Simulation summary

formula	space group	method	mean Fe–neighbor distance (7 nearest neighbors) [Å]
FeNi2B3	C2/m	PBE	2.130